We ran HSE06 on a nearest-neighbor Mg<sub>Zr</sub>–Ta<sub>Zr</sub> pair in m-ZrO<sub>2</sub> (charge -2, spin 1/2, about C1 symmetry, nucleus: Zr with 7 O at 2.07 to 2.26 Å, 3.47 Å from the atom with the most spin) (remark: hardly checked against measurements for such a metal; the isotropic part lacks core polarization) and found that its b(⁹¹Zr) (axial hf coupling, A∥ = a + 2b) is -0.56 MHz.
When a nearest-neighbor C<sub>O</sub>–F<sub>O</sub> pair in ordered Hf<sub>0.5</sub>Zr<sub>0.5</sub>O<sub>2</sub> (Pc) (polar orthorhombic phase, Hf and Zr in alternate (001) planes, charge -2, spin 1/2, on the O site with 1 Hf and 2 Zr at a mean 2.11 Å and the O site with 2 Hf and 2 Zr at a mean 2.19 Å, about C1 symmetry, nucleus: Zr with 7 O at 2.08 to 2.22 Å, 3.31 Å from the atom with the most spin) is calculated with r²SCAN on HSE06 geometries (remark: hardly checked against measurements for such a metal; the orbital term is left out, and may be large; the isotropic part lacks core polarization; in a test radical the isotropic part was over 25% off the all-electron value), the b(⁹¹Zr) (axial hf coupling, A∥ = a + 2b) is -4.31 MHz.